Formula & System & Functional & Result \\
\hline
gaseous ClCO & name: chloroformyl radical & ωB97M-V without VV10//ωB97X-D3(BJ) & total dipole moment 0.62 D \\
gaseous Zn2(C11H17)2 (C11H17 has SMILES CCc1c(C)c(C)[c-](C)c1C) & from the crystal with space group P-1, 2 formula units per primitive cell & rev-vdW-DF2 & total dipole moment 0.27 D; average Zn–C bond length 2.279 Å; mean Zn-Zn bond length 2.270 Å \\
gaseous [Mo(NMe2)4]2 & - & PBE0-D3(BJ) & total dipole moment 0.21 D; HOMO energy level -3.97 eV; theoretical E_LUMO − E_HOMO 3.59 eV; E_ZPE 1717.3 kJ/mol; standard entropy S° at 298 K 1011 J/(mol K); harmonic wavenumber of the strongest infrared band 2970 cm⁻¹ \\
gaseous Zr(MeCp)2(OMe) & name: methoxobis(methylcyclopentadienyl)zirconium & ωB97M-V without VV10//ωB97X-D3(BJ) & total dipole moment 0.76 D \\